We ran r2SCAN on an extra B atom in amorphous ZrB2 (relaxed from the largest voids, mean over sites) (remark: this method missed its lab check; a learned potential made the glass; single hops understate the barrier to diffusion) and found that its minimum single-hop barrier is 1.16 eV and its solution energy at the saddle point of the lowest-barrier hop, relative to bulk B is 0.88 eV.
We ran ωB97M-V//ωB97X-D3(BJ) on the gas-phase ligand exchange Rh(C2H4)2(acac) + SiH2Cl2 → Rh(C2H4)2Cl + SiH2ClOC(CH3)(CHC(CH3)(O)) (acac: acetylacetonate) (remark: not checked against measurements) and found that its enthalpy of reaction at 298 K is 71.1 kJ/mol, its Gibbs free energy change for the reaction at 100 °C and 1 bar is 59.9 kJ/mol, its Gibbs free energy change for the reaction at 200 °C and 1 bar is 56.9 kJ/mol, its Gibbs free energy change for the reaction at 300 °C and 1 bar is 53.9 kJ/mol and its Gibbs free energy change for the reaction at 400 °C and 1 bar is 51.0 kJ/mol.
We ran HSE06 on r²SCAN geometries on an extra Au atom in fluorosilicate glass (SiOF) with 7% F (Fermi level at mid-gap) (remark: not checked against measurements; the glass is a bond-switching model) and found that its energetically favored charge state is 1 e.
We ran RPBE on rescaled r²SCAN geometries on a free-standing 0.66 nm thick (101) film of Pt2Si (space group I4/mmm) (6 atomic layers, both faces Pt-terminated and cut 0.82 Å above the next Si layer) (remark: not checked against measurements) and found that its per-atom excess energy E_exc vs. bulk (0 K) is 0.306 eV atom⁻¹ and its excess energy normalized by the nominal surface area at 0 K is 1.02 J/m2.
When one He atom in vitreous Y2O3 is calculated with PBE0-D3(BJ) on r²SCAN+rVV10 geometries (remark: not checked against measurements; a learned potential made the glass; in some cells counted from a lower form of the glass), the insertion energy at the most favorable site (from the gas phase, negative when bound, median across 5 cells) is 0.21 eV.
When the Ti–Al complex (TiHf–AlSi) in hafnium orthosilicate (space group #141) (in its lowest form at each charge) is calculated with HSE06 (remark: not checked against measurements), the (0/1-) CTL above the VBM is 0.71 eV, the pressure coefficient of the (0/-1) transition level relative to the valence band maximum is -1 meV/GPa and the pressure coefficient of the (0/-1) transition level relative to the conduction band, as depth below the CBM is 26 meV/GPa.
We ran r²SCAN on HSE06 geometries on a Hg-on-Ga substitution (HgGa) in cubic gallium(III) phosphide (charge 0, spin 1/2, about Cs symmetry, nucleus: P with 3 Ga at 2.33 to 2.34 Å and 1 Hg at 2.54 Å, with the most spin) (remark: probably depends on the cell's size; sensitive to the k-mesh) and found that its Voronoi spin population of the atom is 0.159 electrons.
We ran ωB97M-V/SMD//B3LYP-D4 on the Si-Si bond of SiF2-Si on an edge of an H-terminated ten-atom silicon cluster (a (100) surface model), oxidized by H2O2 in the presence of HCl in water (3 further explicit waters, etchant at 1 mol/L, its parts already together, multistep oxidation) (remark: this method missed its lab check; the change with temperature is unreliable) and found that its activation free energy at 80 °C (largest rise from the reactants or any earlier minimum) is 84.4 kJ/mol and its log10 k (Eyring, per bond, k in s⁻¹, 80 °C, 1 M preassociated etchant) is 0.4.
When the band of the O-H stretch of OH bonded to Ga (one mode per cell) at the reacting site after the step O-H* + O-AlCl2* → (O)2AlCl* + HCl (earlier: AlCl3 monomer binds at O-H and loses Cl as HCl) on a-InGaZnO4 terminated by OH at an areal density of 6.9 nm⁻² (1.2 nm² cell) is calculated with PBEsol (remark: not checked against measurements; one small patch, and a learned potential made the glass; other bonds also changed, which the equation doesn't show; the product may have lower forms; rough, from few k-points), the sum of the two in-plane components of the infrared intensity per cell is 43 km/mol.
We ran r2SCAN on the vacancy–Ga complex (VIn–GaIn) in bixbyite indium sesquioxide (in its lowest form at each charge) (remark: the supercell may bias an open shell's anisotropy; not checked against measurements) and found that its lowest eigenvalue of the elastic dipole tensor in charge state 0 (positive for lattice expansion) is -10.8 eV, its median of the three elastic dipole tensor eigenvalues for the defect with charge 0 (positive when the crystal tends to expand) is -6.8 eV and its largest eigenvalue of the defect force-dipole tensor at charge 0 (positive when the defect expands the lattice) is -3.5 eV.
When a near-interface O vacancy complexed with 2 H atoms at o-Hf0.5Zr0.5O2(100)/a-SiO2 (5.9 Å into the orthorhombic Hf0.5Zr0.5O2 from interface 1) is calculated with r2SCAN (remark: one site in one model; not checked against measurements), the binding energy (positive if bound) relative to 2 separate atoms of interstitial H 6.2 Å into the orthorhombic Hf0.5Zr0.5O2 (Fermi level at mid-gap of orthorhombic Hf0.5Zr0.5O2) is 0.92 eV and the binding energy (positive if bound) relative to 2 separate atoms of interstitial H 6.2 Å into the orthorhombic Hf0.5Zr0.5O2 (Fermi level at the CBM of orthorhombic Hf0.5Zr0.5O2) is 0.76 eV.
We ran HSE06 on r²SCAN geometries on an In atom (neighbours O at 2.09, 2.11, 2.16 and 2.28 Å; nearest metal Ga at 2.81 Å; 3.17 Å from the defect) with the most spin in its sphere at an O vacancy (charge +1; the missing O was bonded to 2 In, 1 Ga and 1 Zn; nearest metals Ga at 2.2 Å, Zn at 2.2 Å, In at 2.4 Å, In at 2.7 Å and In at 3.2 Å) in a-In–Ga–Zn–O with cation ratio In:Ga:Zn = 2:1:1 (remark: not checked against measurements; a learned potential made the glass; this method's Ga and In couplings were 30 to 70% too small in two measured radicals; the isotropic part lacks core polarization; this form is never the stable one in HSE06) and found that its isotropic part of the ¹¹⁵In hyperfine tensor is 4059 MHz, its ¹¹⁵In HFCC (smallest-magnitude principal component) is 3974 MHz, its ¹¹⁵In A-tensor principal value (middle by absolute value) is 3982 MHz and its principal hyperfine parameter Aii of ¹¹⁵In (largest in magnitude) is 4219 MHz.
We ran r²SCAN ΔSCF on HSE06 geometries on a Si atom (bonded to 3 O at 1.60 to 1.62 Å and 1 Si at 2.34 Å; bonded to the added O; 1.4 Å into the amorphous SiO2 from the interface) at a Si dangling bond (backed by two O and one Si) with added O (charge -1; 1.8 Å into the amorphous SiO2 from the interface) in a stack of SiO2 on (110) silicon (remark: atoms' shifts narrowly missed their lab check; one small model of the interface; the frozen core made Si's shifts 12% too large in test molecules; includes this model's interface dipole) and found that its Si 2p XPS chemical shift from the mean binding energy inside the defect-free silicon is 2.32 eV.
We ran r²SCAN ΔSCF on an Al atom (bonded to 4 O at 1.75 to 1.85 Å; 3.4 Å into the amorphous Al2O3 from the electrode's outer plane) in a stack of TaN(001)/a-Al2O3/TaN(001) stack (remark: atoms' shifts narrowly missed their lab check; one small model of the interface; the stack has a lower, rebuilt form; the oxide's binding energies are probably too high) and found that its Al 2p BE (vs. EF, calibrated to one measured line) is 76.36 eV.
When an O atom (bonded to 1 Ga and 3 Zn; 3.55 Å from the defect) at an O vacancy with one H 4.2 Å away (charge -1; as H on metal; the missing O was bonded to 2 In and 2 Ga; the metals nearest to the vacant site are In at 1.6 Å, Zn at 1.8 Å, Ga at 1.9 Å, Ga at 3.1 Å and Ga at 3.6 Å) in a-In–Ga–Zn–O with cation ratio In:Ga:Zn = 2:3:1 is calculated with r2SCAN (remark: not checked against measurements; a learned potential made the glass; it may ionize in a larger cell; metals trap two of the electrons, and in HSE06 such forms are almost never as stable as charge +1; without the cell's charged background, about 0.2 eV higher per unit of positive charge; with the core hole its sign may differ), the initial-state ΔBE(O 1s) vs. the O mean in the defect-free film is 0.46 eV and the initial-state oxygen 1s core-electron binding energy minus that of the same atom without the defect is 0.03 eV.
We ran HSE06 on r²SCAN geometries on an H atom (neighbours Ga at 1.58 Å (which has 3 O), Ga at 1.73 Å (5 O); nearest O at 2.46 and 2.48 Å) at an O vacancy with one H 3.4 Å away (charge 0; as H on metal; the missing O was bonded to 3 Ga; the metals nearest to the vacant site are Ga at 2.2 Å, Ga at 2.4 Å, Ga at 2.6 Å, Ga at 3.1 Å and Ga at 3.3 Å) in amorphous-phase Ga2O3 (remark: not checked against measurements; a learned potential made the glass; this form is never the stable one in HSE06) and found that its one-third of the trace of the ¹H hyperfine tensor is 9.3 MHz, its principal ¹H hyperfine coupling constant of least magnitude is 8.0 MHz, its principal hyperfine parameter Aii of ¹H (second largest in magnitude) is 8.8 MHz and its principal hyperfine parameter Aii of ¹H (largest in magnitude) is 11.1 MHz.
We ran optB88-vdW//rev-vdW-DF2 on the dissociation of adsorbed HCHO into adsorbed CH2 and O on C2H5-precovered Ru(0001) (5.9 C2H5 per nm²) (1.02 nm² cell) (remark: not checked against measurements; the layer rearranges into a higher form than its reference, and a lower one may exist) and found that its ΔEr (each adsorbed species calculated separately) is -0.93 eV.
When an ordered monolayer of the carboxylic acid C9H18O2 (R-COOH → RCOO* + H*, R = octyl, H* on a surface anion) on bare rutile TiO2(110) (5.23 molecules per nm², 2 per cell) is calculated with r²SCAN+rVV10 on rev-vdW-DF2 geometries (remark: this kind of calculation missed its lab check; sensitive to the slab's thickness; such changes were mostly too negative; not every molecule is bonded to the surface; protons moved, so the layer isn't quite the equation's product), the Φ_coated − Φ_uncoated (step in E_vac at zero band bending) is -2.04 eV.
When a Cl atom (bonded to Si, and to Ta of the surface; Cl-Si 2.50 Å, Cl-surface Ta 2.52 Å; one of 3 alike) of intact adsorbed Si2Cl6 on clean c-TaN(100) with a distorted structure (coverage 0.65 per nm²) is calculated with PBEsol ΔSCF on r²SCAN+rVV10 geometries (remark: its lab check passed, but had no case like this; the thin slab distorts; the surface is metastable, as it has a lower form; partly dissociated, with a bond stretched by over 18%; the slab is probably too thin, so it may be 0.4 eV off), the Cl 2p3/2 binding energy (referenced to the Fermi level, calibrated to one measured line) is 199.05 eV.
We ran rev-vdW-DF2 on Ni_W + H adatom pair in a suspended 2H-WS2 monolayer (remark: a lower bound, as the guest's own compounds aren't counted; not checked against measurements) and found that its formation energy when neutral (W-rich, with Ni from fcc Ni and H from H2 gas) is 4.01 eV and its formation energy when neutral (S-rich, with Ni from fcc Ni and H from H2 gas) is 1.52 eV.
When an O atom (bonded to 3 Ga; 3.87 Å from the defect) at an O vacancy with one H 4.0 Å away (charge +1; as H on metal; the missing O was bonded to 3 Ga; the metals nearest to the vacant site are Ga at 1.7 Å, Ga at 2.1 Å, Ga at 2.4 Å, Ga at 3.0 Å and Ga at 3.4 Å) in amorphous GaZnO_x (Ga/Zn = 5/1) is calculated with r2SCAN (remark: not checked against measurements; a learned potential made the glass; includes a lasting rearrangement of the glass; without the cell's charged background, about 0.2 eV higher per unit of positive charge; with the core hole its sign may differ), the initial-state ΔBE(O 1s) vs. the O mean in the defect-free film is 0.33 eV and the initial-state oxygen 1s core-electron binding energy minus that of the same atom without the defect is -0.03 eV.
We ran HSE06 on a Cd-on-Zr substitution (CdZr) in monoclinic zirconium oxide (space group #14) (net spin 1 μB at charge +1 and 0 μB at charge 0) (remark: the same atoms are lower as another defect; the host also self-traps holes; from an extrapolated curve; such barriers missed their lab check, and real ones can be far lower) and found that its ΔEb for hole capture, q = 0 (classical, from potential energy curves along the configuration coordinate) is 0.05 eV and its Marcus barrier height for hole trapping at the defect with charge 0 is 0.06 eV.
We ran TASK on r²SCAN geometries on InGaZnO4 (R3m) with Zr on 4% of the In sites (4.9×10²⁰ cm⁻³) (crystal with Ga and Zn in separate layers, periodic array of neutral dopants, at the undoped r2SCAN lattice, no spin-orbit coupling) (remark: not checked against measurements) and found that its EF − EC (undoped host with the same number of electrons in jellium) is 0.718 eV.
When an O atom (bonded to 3 In and 1 Zn at 2.06 to 2.36 Å) in a-In–Ga–Zn–O with cation ratio In:Ga:Zn = 5:1:6 (defect-free, quenched sample 6) is calculated with r2SCAN (remark: such values missed their lab check; a learned potential made the glass), the ¹⁷O C_Q is 3.82 MHz and the η (EFG) is 0.36.